Simulation summary

| crystal | space group | case | functional | remark | surface energy [J/m²] |
|---|---|---|---|---|---|
| (100)-oriented Zr6PdIn surface | I4/mmm, no. 139 | slab thickness = 4.4 Å | WC | doubtful: it includes the strain energy of another functional's geometry | 1.67 |